First-principles data

| compound | symmetry | system | method | remark | result |
|---|---|---|---|---|---|
| SiMe3(NMe2) adsorbed on Si(100)-(2×1), with one Cl on each dimer atom | - | coverage 0.85 per nm², intact | RPBE-D3//r2SCAN+rVV10 | not checked against measurements | E_ad (negative values indicate attraction to the surface) -0.43 eV |
| gas-phase reaction AlEt2 → AlEt + Et | - | - | CCSD(T)//PBE0-D3(BJ) | not checked against measurements | BDE at 298 K 159.7 kJ/mol |
| amorphous multicomponent oxide with In, Ga and Zn cations in a mole ratio of 10:1:1 | - | O atom (bonded to 3 In; 3.14 Å from the defect) at an O vacancy (charge +2; the missing O was bonded to 3 In and 1 Zn; nearest metals Zn at 2.3 Å, In at 2.3 Å, In at 2.4 Å, In at 2.7 Å and Zn at 3.1 Å) | DFT (r2SCAN) | not checked against measurements; a learned potential made the glass; without the cell's charged background, about 0.2 eV higher per unit of positive charge; with the core hole its sign may differ | initial-state ΔBE(O 1s) vs. the O mean in the defect-free film 0.26 eV; initial-state O 1s core-level shift (CLS) from the same atom's binding energy in the pristine structure 0.24 eV |
| gas-phase reaction SiH3(tBu) → SiH4 + Me2C=CH2 | - | - | ωB97M-V//PBE0-D3(BJ) | not checked against measurements | enthalpy change of the reaction at 298 K 99.8 kJ/mol; Gibbs free energy change of the reaction at 298 K and 1 bar 54 kJ/mol; Gibbs free energy change of the reaction at 500 K and 1 bar 24 kJ/mol; Gibbs free energy change of the reaction at 700 K and 1 bar -6 kJ/mol |
| H2O2 + Ge(OH)(SiH3)3 reaction yielding H2O + Ge(OH)(SiH3)2(OSiH3) in water | - | undissociated molecules at 1 mol/L in pure water, no explicit solvent | r2SCAN-D4/SMD//B3LYP-D4 | checked against only a few measurements | reaction Gibbs energy Δ_rG at 25 °C -430.6 kJ/mol |
| beta-Si3N4 | P63/m | vacancy of N, on the N site with 3 Si neighbours at a mean 1.73 Å, net spin 0 μB at charge +3 and 1 μB at charge +2 | DFT (r2SCAN) | one charge is never the lowest (negative U) | configuration coordinate displacement ΔQ for the +3/+2 transition 3.87 amu^½ Å; ΔR_max between charge states +3 and +2 0.41 Å |
| reaction Mo((CH3)3CN)(N(CH3)2)* → Mo((CH3)3CN)* + N(CH3)2* on Mo(321) | - | - | rev-vdW-DF2 | this method missed its lab check; a ligand is bound by another atom than usual | reaction barrier measured from the adsorbed reactant 0.86 eV |
| C substituting for one Ni atom at a depth of 1.4 Å in Al-terminated NiAl(100) | - | C relaxes off the site | rev-vdW-DF2 | - | height of C relative to the top atomic plane of the clean surface 0.60 Å; C off-centering distance 1.96 Å; minimum C–Al interatomic distance 2.00 Å; QTAIM charge of C -2.75 e; maximum atomic displacement d_max in the host 0.24 Å |
| freestanding (-111)-oriented monoclinic ZrO2 (P21/c) thin film with a thickness of 6 cation layers | - | bare, doped with 2 La for Zr and 1 O vacancy per 44 Å² cell, dopants in the second cation layer | r2SCAN+rVV10 | this method missed its lab check | segregation energy E_seg relative to the centre of the film (negative if favourable) -0.267 eV per La |
| clean W(110) | - | reacted F2 (split into 2 × F (on W)), coverage 0.88 per nm² | r2SCAN on r2SCAN+rVV10 geometries | other products may be lower | work function with the adsorbate present 4.96 eV |
| oxygen interstitial in a TiN(111)/amorphous HfO2/TiN(111) sandwich with 5.2 additional oxygen atoms per nm² | - | 1.3 Å from the electrode's outer plane at interface 2, 8.6×10¹³ per cm² | hybrid DFT (HSE06) | one site in one model; the defect moves or rebonds away from this site; includes a wider rearrangement of the stack; run without spin; not checked against measurements | formation energy with E_F at the electrode Fermi level, relative to O2 molecules -6.73 eV |
| otherwise H-covered Si(001)-2×1 | - | reaction PH3(g) → PH2* + H* (dissociative adsorption) at the two atoms of one dimer (bare Ge and bare Ge), 2.36 nm² cell | transition-state theory on ωB97M-V//r2SCAN+rVV10 with a CCSD(T) cluster correction | r2SCAN+rVV10 missed its lab check on barriers | log10 of the number of barrier crossings per second per free site from the gas at 1 Torr, 400 °C 2.3; log10 of the number of barrier crossings per second per free site from the gas at 1 Torr, 600 °C 2.4; log10 of the number of barrier crossings per second per free site from the gas at 1 Torr, 800 °C 2.4; log10 of the number of barrier crossings per second per free site from the gas at 1 Torr, 1000 °C 2.5; log10 of the rate coefficient in s⁻¹ for crossing the barrier out of the adsorbed state at 400 °C 6.0; log10 of the rate coefficient in s⁻¹ for crossing the barrier out of the adsorbed state at 600 °C 7.5 |
| BN adsorbed on Si-terminated IrSi(011) (axes b < a < c) | - | - | rev-vdW-DF2 | - | shortest B-Ir distance (adsorbate B, surface Ir) 2.01 Å; shortest N-Si distance (adsorbate N, surface Si) 1.75 Å; r(B–N) within the adsorbate 1.34 Å |
| an O vacancy in amorphous In-Ga-Zn oxide (In:Ga:Zn = 1:3:2) | - | 168-atom sample no. 1, Fermi level at the conduction band minimum, against ½O2 | DFT (r2SCAN) | a learned potential made the glass; not checked against measurements; corrected for the glass's own relaxation | E_f + E_m (lowest formation energy, long-range migration barrier), q = +2 4.01 eV |
| single Sc atom on a freestanding hexagonal-phase SiO2 bilayer, pristine | - | - | r2SCAN+rVV10 | this method missed its lab check | E_ads at the most favorable site, referenced to the isolated atom, positive for binding 0.49 eV; ΔE_TS for atom permeation, referenced to the gas-phase atom 0.65 eV; E_f at the lowest-energy site (μ_Sc = bulk Sc) 3.71 eV; energy change on moving one Sc atom from the bulk to the transition state for crossing the sheet 4.85 eV |
| gas-phase proton-transfer reaction Ga(C2H5)3 + HI → Ga(C2H5)2I + C2H6 | - | - | transition-state theory with Eckart tunneling on ωB97M-V//ωB97X-D3(BJ) | this method missed its lab check on rates | base-10 logarithm of the limiting high-pressure rate constant k_∞ in cm³ molecule⁻¹ s⁻¹ at 100 °C -15.5; base-10 logarithm of the limiting high-pressure rate constant k_∞ in cm³ molecule⁻¹ s⁻¹ at 200 °C -15.1; base-10 logarithm of the limiting high-pressure rate constant k_∞ in cm³ molecule⁻¹ s⁻¹ at 300 °C -14.8; base-10 logarithm of the limiting high-pressure rate constant k_∞ in cm³ molecule⁻¹ s⁻¹ at 400 °C -14.6 |